{"compound": "A15 V3Sn", "space_group": "Pm-3n, cubic", "system": "biaxial ε∥ = +1%, (001) plane", "method": "LDA", "calculated band gap [eV]": 0.00, "experiment": "unstrained V3Sn (A15, Pm-3n): band gap 0 eV (a metal, no gap)"}